Computed values

With HSE06 on r2SCAN geometries, we obtain for an O atom (bonded to 1 In, 1 Ga and 2 Zn; 3.51 Å from the defect) at interstitial H (charge -1; as a hydroxyl; nearest metals Zn at 2.2 Å, Zn at 2.3 Å, Ga at 2.4 Å, In at 2.7 Å and In at 3.0 Å) in non-crystalline InGaZnO4 (remark: such values missed their lab check; a learned potential made the glass; it may ionize in a larger cell; metals trap two of the electrons, and in HSE06 such forms are almost never as stable as charge +1; includes a lasting rearrangement of the glass) a NQCC C_Q for ¹⁷O of 2.86 MHz.